DFT results

tetragonal Ga₄AlNAs₄ (space group #119) | r²SCAN+D3(BJ) | mean electron mass: 0.08 electron masses
rhombohedral ordered Sr₀.₅Ca₀.₅O (space group #166), ε_[0001] = +2.4%, uniaxial | DFT (PBE) | mean electron mass: 0.55 electron masses